Simulation summary

Crystal, Space group, Case, Method, Remark, Result, measured
Ga₄Zn₅Cd, "R-3m, rhombohedral", -, SevenNet-l3i5 (machine-learned potential), -, min. optical phonon freq. at Γ (imag. as negative) 11.81 1/cm, -
CH7Ga3O, P-1, "-3.6% biaxial strain in the (010) plane, other dimensions held", HSE06+D3(BJ), -, electron effective mass 0.94 m₀, -
Cd₂SSe, "Fddd, orthorhombic", -, r²SCAN, -, mean atomic volume 21.7 A^3/atom, -
beta-quartz SiO₂, -, -, G0W0+BSE, -, E_B of the lowest-lying direct exciton 1.235 eV; refractive index at 589 nm including excitonic effects 1.531, "refractive index = 1.54 (high (β) quartz, at 589 nm, average over directions, high-temperature form); SiO2 (α-quartz, P3121): exciton binding energy = 0.6 eV (single crystal, approximate, absorption edge minus first exciton peak)"
HfZrMoTe6, P3m1, -, r2SCAN-L, doubtful: it includes the strain energy of another functional's geometry, formation enthalpy -0.65 eV/atom, -
PbCd4S3Se2, I4mm, -, HSEsol, -, calculated bandgap 0.00 eV, -
ZnMgSe₂, "I-42d, tetragonal", -, r²SCAN, -, shear modulus (VRH average) 22.59 GPa; Hill Young's modulus E_H 59.87 GPa; elastic constant C11 75.99 GPa; elastic constant C12 47.53 GPa; elastic constant C13 48.26 GPa, -
Rh₈V, "I4/mmm, tetragonal", at 9 GPa, r²SCAN, -, volumetric strain -2.976 %, -
Bi₄HgZnRb₄Cs₄, "C2/m, monoclinic", at 1 GPa, DD-RSH-CAM, -, calculated bandgap 1.48 eV, -
B₅PAs₃Sb, "R3m, rhombohedral", biaxially strained by +1% in the (0001) plane, r2SCAN+D3(BJ), -, electron effective mass 0.32 m₀, -
CuPtSr₂, "P6₃/mmc, hexagonal", biaxially strained by -3% in the (0001) plane, CHGNet 0.3.0 (machine-learned potential), -, mean atomic volume 31.6 A^3/atom, -
C₁₆H₄F₆P₂S₂, "P-1, triclinic", -, LDA, doubtful: it includes the strain energy of another functional's geometry, formation enthalpy -0.31 eV/atom, -